Simulation summary

Crystal  Symmetry  Method  Result
Li₆S₂Se  I4/mmm, tetragonal  DFT-PBEsol  elastic constant C13 19.84 GPa; elastic constant C33 79.79 GPa; elastic constant C44 31.74 GPa; Poisson's ratio (Hill average) 0.191; longitudinal speed of sound in a polycrystal 6.143 km/s; transverse speed of sound in a polycrystal 3.798 km/s
MgY2HfO6  R-3  DFT-PBEsol  elastic constant C13 37.29 GPa; elastic constant C33 122.8 GPa; elastic constant C44 47.39 GPa; Poisson's ratio (Hill average) 0.243; longitudinal speed of sound in a polycrystal 5.673 km/s; transverse speed of sound in a polycrystal 3.306 km/s
Ba₂CaSbBr₂Cl  P4/mmm, tetragonal  rev-vdW-DF2  elastic constant C13 6.55 GPa; elastic constant C33 77.48 GPa; elastic constant C44 9.84 GPa; Poisson's ratio (Hill average) 0.247; longitudinal speed of sound in a polycrystal 3.560 km/s; transverse speed of sound in a polycrystal 2.064 km/s
SiBiSe3  P-31m  DFT (LDA)  elastic constant C13 13.36 GPa; elastic constant C33 30.57 GPa; elastic constant C44 8.79 GPa; Poisson's ratio (Hill average) 0.291
VRuNi  P-6m2  DFT-PBEsol  elastic constant C13 197.5 GPa; elastic constant C33 401.7 GPa; elastic constant C44 54.56 GPa; Poisson's ratio (Hill average) 0.350; longitudinal speed of sound in a polycrystal 6.299 km/s; transverse speed of sound in a polycrystal 3.028 km/s
Ba3La4O9  R32  DFT-PBEsol  elastic constant C13 60.62 GPa; elastic constant C33 154.0 GPa; elastic constant C44 24.33 GPa; Poisson's ratio (Hill average) 0.353; longitudinal speed of sound in a polycrystal 4.805 km/s; transverse speed of sound in a polycrystal 2.293 km/s
ZnScS2  R-3m  DFT-HSE06  elastic constant C13 23.09 GPa; elastic constant C33 159.4 GPa; elastic constant C44 32.43 GPa; Poisson's ratio (Hill average) 0.234; longitudinal speed of sound in a polycrystal 5.532 km/s; transverse speed of sound in a polycrystal 3.260 km/s
RuAuZn₂  P4/mmm, tetragonal  DFT-HSE06  elastic constant C13 134.1 GPa; elastic constant C33 216.2 GPa; elastic constant C44 103.3 GPa; Poisson's ratio (Hill average) 0.296; longitudinal speed of sound in a polycrystal 4.695 km/s; transverse speed of sound in a polycrystal 2.526 km/s
WVSe₂Te₂  P3m1, trigonal  rVV10  elastic constant C13 13.10 GPa; elastic constant C33 51.77 GPa; elastic constant C44 10.51 GPa; largest spin moment on one atom 0.880 μB; Poisson's ratio (Hill average) 0.260
MnAlH₆  R3̄, rhombohedral  DFT-PBEsol  elastic constant C13 22.41 GPa; elastic constant C33 80.11 GPa; elastic constant C44 26.66 GPa; largest spin moment on one atom 1.738 μB; Poisson's ratio (Hill average) 0.275; longitudinal speed of sound in a polycrystal 4.779 km/s
MgCd₃Zn₃Se₇  R3m, rhombohedral  DFT-PBEsol  elastic constant C13 37.89 GPa; elastic constant C33 98.02 GPa; elastic constant C44 16.18 GPa; Poisson's ratio (Hill average) 0.345; longitudinal speed of sound in a polycrystal 3.938 km/s; transverse speed of sound in a polycrystal 1.916 km/s
YFe₂GeSi  I4mm, tetragonal  DFT-PBEsol  elastic constant C13 120.3 GPa; elastic constant C33 200.0 GPa; elastic constant C44 86.99 GPa; largest spin moment on one atom 0.186 μB; Poisson's ratio (Hill average) 0.289; longitudinal speed of sound in a polycrystal 6.027 km/s
Hf₂TiSnC₄  P3m1, trigonal  DFT-PBEsol  elastic constant C13 113.9 GPa; elastic constant C33 177.6 GPa; elastic constant C44 51.42 GPa; Poisson's ratio (Hill average) 0.357; longitudinal speed of sound in a polycrystal 5.206 km/s; transverse speed of sound in a polycrystal 2.453 km/s
MoIr2CuAl4  P4mm  DFT-PBEsol  elastic constant C13 160.0 GPa; elastic constant C33 225.4 GPa; elastic constant C44 129.8 GPa; largest spin moment on one atom 0.326 μB; Poisson's ratio (Hill average) 0.318; longitudinal speed of sound in a polycrystal 5.492 km/s
In2Al3Sb5  I-4m2  DFT-PBEsol  elastic constant C13 37.67 GPa; elastic constant C33 70.27 GPa; elastic constant C44 32.24 GPa; Poisson's ratio (Hill average) 0.281; Vickers hardness (empirical estimate) 3.812 GPa; longitudinal speed of sound in a polycrystal 4.123 km/s
TiAuGa2  P4/mmm  DFT-PBEsol  elastic constant C13 99.03 GPa; elastic constant C33 197.3 GPa; elastic constant C44 57.56 GPa; Poisson's ratio (Hill average) 0.323; longitudinal speed of sound in a polycrystal 4.482 km/s; transverse speed of sound in a polycrystal 2.292 km/s